DFT results

r2SCAN meta-GGA run on Au self-diffusion along the Σ5 (001) twist grain boundary in fcc Au (remark: this method missed its lab check; may depend on the cell's width) finished: Au self-interstitial Em ∥ [310] = 0.24 eV, Au self-interstitial Em ∥ [-130] = 0.24 eV
optB88-vdW//rev-vdW-DF2 run on AlClI* → AlI* + Cl* step on Al-terminated D0₂₃-ZrAl3(110) (remark: this method puts whole depositions too far uphill) finished: reaction energy relative to isolated adsorbed species, without coadsorbate interactions = 0.13 eV
harmonic transition-state theory on r2SCAN+rVV10//rev-vdW-DF2 run on SiH3N(CH3)2* dissociating to SiH2N(CH3)2* + H* on Co/Si-terminated CoSi(100) at 2.6 acac/nm², 1.56 nm² cell, acac: acetylacetonate (remark: the same calculation in rev-vdW-DF2 missed its lab check on clean surfaces' barriers; the energy of spin polarization is rev-vdW-DF2's; any barrier to entering the layer is left out; the slab's lower magnetic state isn't used; may be too fast, as any rise to the separated fragments isn't counted) finished: log10 γ (reaction probability per gas-phase collision with the surface, no blocking by the layer, 300 °C) = -2.3
r2SCAN+rVV10 run on free-standing α-Al2O3(0001) thin film (corundum, R-3c, 7 cation layers), Miller indices w.r.t. a = 4.8, b = 4.8, c = 13.0 Å, 2 by 2 supercell, clean, 1 V_O and 2 Ca_Al per 78 Å², dopants in the outermost cation plane (remark: not checked against measurements) finished: mean bond-vector displacement upon doping in cation plane 1 from the face nearest the dopants = 1.22 angstrom, mean bond-vector displacement upon doping in cation plane 2 from the face nearest the dopants = 0.63 angstrom, mean bond-vector displacement upon doping in cation plane 3 from the face nearest the dopants = 0.10 angstrom, mean bond-vector displacement upon doping in cation plane 4 from the face nearest the dopants = 0.03 angstrom, mean bond-vector displacement upon doping in cation plane 5 from the face nearest the dopants = 0.01 angstrom, mean bond-vector displacement upon doping in cation plane 6 from the face nearest the dopants = 0.00 angstrom
DFT (PBEsol) run on Mo (Im-3m), randomly placed I atoms on Mo sites, 6.0 per 100 lattice sites finished: typical I–I nearest-neighbor distance = 3.38 angstrom, typical dNN(I→Mo) = 2.69 angstrom, typical Mo–Mo nearest-neighbor distance = 2.66 angstrom
BEEF-vdW on rev-vdW-DF2 geometries run on bare Pt(111), ordered monolayer of the amine C4H11N (R-NH2 → RNH2*, R = butyl), 3.75 molecules per nm², 1 per cell (remark: not checked against measurements) finished: reaction energy per molecule relative to the uncoated surface and gas-phase molecules (negative = favorable) = -0.83 eV, work function of the surface without the monolayer = 5.92 eV
PBEsol on r2SCAN geometries run on OH-bearing amorphous InGaZnO4 in reconstructed form, with HF added at 3.4 per nm², recoil ejection of Zn from the surface, 0 K, 1.16 nm² cell, Zn kicked outward along the normal, 3 Zn-O and 1 Zn-F bonds to the surface, 1.29 Å below the topmost atom (remark: not checked against measurements; a learned potential made the glass) finished: energy to remove a neutral Zn atom to infinity without relaxation = 8.43 eV
r2SCAN with HSE06 band edges run on cubic InAl3As4 (P-43m, No. 215), Ar at an interstitial site (Ar_i), ordered alloy (remark: the carriers may be the host's own; a lower state may be missing; such peaks were too low in GaN) finished: photoluminescence peak energy for radiative recombination of a conduction-band electron with the defect in charge state +2 = 0.80 eV